{"formula": "HfTi2Ru3", "sg": "No. 123", "xc": "DFT (r2SCAN)", "interband part of Im ε(ω) at a photon energy of 3 eV": 29, "interband part of Im ε(ω) at a photon energy of 5 eV": 15}
{"formula": "LaRh2AsP", "sg": "No. 129", "xc": "DFT (r2SCAN)", "magnitude of the As quadrupole coupling constant [MHz]": 76.1, "highest nuclear quadrupole resonance frequency of arsenic [MHz]": 38.1, "electric field gradient V_zz at P [×10²¹ V/m²]": -1.07, "EFG asymmetry (P)": 0.00}
{"formula": "C4H4BaO6", "sg": "P21/c", "xc": "r²SCAN+rVV10 shifted to the HSE06 gap", "refractive index at 589 nm in a direction 25° from the a axis": 1.65, "refractive index along the b axis at 589 nm": 1.68, "refractive index n for 589 nm light polarised at 23° to the c axis": 1.72}
{"formula": "SrC8", "sg": "No. 191", "xc": "DFT (r2SCAN)", "DOS at the Fermi level [per eV per atom]": 0.22}
{"formula": "RbRhNpS3", "sg": "P21/m", "case": "237Np Mössbauer spectrum", "xc": "r²SCAN+rVV10", "δ_IS (Np, rel. to NpAl2) [mm/s]": 6}
{"formula": "Y8SiSe3S3", "sg": "R-3m", "xc": "DFT (r2SCAN)", "σ_abs/V for a small spherical nanoparticle in water at λ = 400–700 nm [μm²/μm³]": 30, "σ_abs/V for a small spherical nanoparticle in water at λ = 700–1350 nm [μm²/μm³]": 11}
{"formula": "K3Al2Bi3", "sg": "No. 63", "xc": "r²SCAN+rVV10", "electron density-of-states effective mass [mₑ]": 0.59, "conduction band effective density of states N_c at 300 K [per cm³]": 1.1e+19, "energy distance from the lowest conduction band to the next [eV]": 0.88, "hole mass [mₑ]": 0.54, "hole DOS effective mass [mₑ]": 0.66, "300 K effective density of valence-band states N_V [per cm³]": 1.3e+19}
{"formula": "AgGa4Te7", "sg": "Pmn21", "xc": "r²SCAN+rVV10", "shortest Ga–Te distance [angstrom]": 2.60, "shortest Ag–Te distance [angstrom]": 2.69}